Computed values

3C-CSi (F-43m), magnesium at the carbon position (MgC), 1×10²⁰ cm⁻³ neutral defects, magnesium relaxed off-site into a vacancy–interstitial-like configuration by HSE06 (partly with r²SCAN force constants) + T-matrix and Boltzmann transport (remark: the same calculation in r2SCAN missed its lab check; from a small supercell, whose images affect the defect strongly) → mean phonon-defect scattering rate (2 THz) 0.76 ns⁻¹, mean phonon-defect scattering rate (3 THz) 5.5 ns⁻¹, mean phonon-defect scattering rate (4 THz) 34 ns⁻¹, mean phonon-defect scattering rate (6 THz) 290 ns⁻¹, mean phonon-defect scattering rate (8 THz) 230 ns⁻¹, mean phonon-defect scattering rate (12 THz) 220 ns⁻¹
OZn, nitrogen at the oxygen position (NO), charge 0, 1 unpaired e⁻, defect conc. 1E20/cm³ by PBEsol (partly with r²SCAN force constants) + T-matrix and Boltzmann transport (remark: the same calculation in r2SCAN missed its lab check; leaves out scattering by the defect's spin or reorientation; the change in the bonds probably reaches beyond the atoms calculated; the longest shear waves are probably too slow; sensitive to a small gap between the defect's levels) → mean phonon-defect scattering rate (0.5 THz) 0.015 ns⁻¹, mean phonon-defect scattering rate (1 THz) 0.26 ns⁻¹
Si, copper interstitial (Cu_i), charge 0, 1 unpaired e⁻, defect conc. 1E20/cm³ by r²SCAN + T-matrix and Boltzmann transport (remark: this method missed its lab check; leaves out scattering by the defect's spin or reorientation; sensitive to a small gap between the defect's levels) → mean phonon-defect scattering rate (1 THz) 0.38 ns⁻¹, mean phonon-defect scattering rate (1.5 THz) 8.7 ns⁻¹, mean phonon-defect scattering rate (2 THz) 580 ns⁻¹, mean phonon-defect scattering rate (3 THz) 23 ns⁻¹, mean phonon-defect scattering rate (4 THz) 54 ns⁻¹, mean phonon-defect scattering rate (6 THz) 69 ns⁻¹
AsGa, chlorine interstitial (Cl_i), +1 charge state, 1 × 10²⁰ defects per cm³, excluding phonon scattering by free carriers by HSE06 (partly with r²SCAN force constants) + T-matrix and Boltzmann transport (remark: the same calculation in r2SCAN missed its lab check on dopants that give free carriers; the defect's scattering is probably a little low; from a small supercell, whose images affect the defect strongly; rough, as an atom is too loosely held to be harmonic) → mean phonon-defect scattering rate (0.5 THz) 0.029 ns⁻¹, mean phonon-defect scattering rate (1 THz) 2.2 ns⁻¹, mean phonon-defect scattering rate (1.5 THz) 15 ns⁻¹, mean phonon-defect scattering rate (2 THz) 59 ns⁻¹, mean phonon-defect scattering rate (3 THz) 60 ns⁻¹, mean phonon-defect scattering rate (4 THz) 29 ns⁻¹
rhombohedral GaInO4Zn (R3m), cobalt at the gallium position (CoGa), ordered supercell, q = 0, 2 unpaired spins, defect density 1e20 cm⁻³ by PBEsol (partly with r²SCAN force constants) + T-matrix and Boltzmann transport (remark: the same calculation in r2SCAN missed its lab check; leaves out scattering by the defect's spin or reorientation; the real, disordered material conducts heat much less well) → mean phonon-defect scattering rate (1 THz) 0.033 ns⁻¹, mean phonon-defect scattering rate (1.5 THz) 0.17 ns⁻¹
wurtzite BeO (P63mc), boron at the oxygen position (BO), -3 charge state, 1 × 10²⁰ defects per cm³, excluding phonon scattering by free carriers by PBEsol (partly with r²SCAN force constants) + T-matrix and Boltzmann transport (remark: the same calculation in r2SCAN missed its lab check on dopants that give free carriers; the defect's scattering is probably a little low) → mean phonon-defect scattering rate (3 THz) 1.9 ns⁻¹, mean phonon-defect scattering rate (4 THz) 6.6 ns⁻¹, mean phonon-defect scattering rate (6 THz) 50 ns⁻¹, mean phonon-defect scattering rate (8 THz) 180 ns⁻¹, mean phonon-defect scattering rate (12 THz) 210 ns⁻¹, mean phonon-defect scattering rate (16 THz) 260 ns⁻¹
bixbyite In2O3 (Ia-3), nickel interstitial (Ni_i), +4 charge state, 1 × 10²⁰ defects per cm³, excluding phonon scattering by free carriers by r²SCAN + T-matrix and Boltzmann transport (remark: this method missed its lab check on dopants that give free carriers; the defect's scattering is probably a little low) → mean phonon-defect scattering rate (0.5 THz) 0.55 ns⁻¹, mean phonon-defect scattering rate (1 THz) 8.9 ns⁻¹, mean phonon-defect scattering rate (1.5 THz) 47 ns⁻¹, mean phonon-defect scattering rate (2 THz) 220 ns⁻¹, mean phonon-defect scattering rate (3 THz) 190 ns⁻¹, mean phonon-defect scattering rate (4 THz) 200 ns⁻¹
β-N4Si3, selenium at the nitrogen position (SeN), N 2c site on the threefold axis, -1 charge state, free-carrier scattering neglected, defect concentration 1 × 10²⁰ cm⁻³ by HSE06 (partly with r²SCAN force constants) + T-matrix and Boltzmann transport (remark: the same calculation in r2SCAN missed its lab check on dopants that give free carriers; the defect's scattering is probably a little low; this method makes the pure crystal's conductivity far too high) → mean phonon-defect scattering rate (2 THz) 1.7 ns⁻¹, mean phonon-defect scattering rate (3 THz) 25 ns⁻¹, mean phonon-defect scattering rate (4 THz) 220 ns⁻¹, mean phonon-defect scattering rate (6 THz) 180 ns⁻¹, mean phonon-defect scattering rate (8 THz) 170 ns⁻¹, mean phonon-defect scattering rate (12 THz) 160 ns⁻¹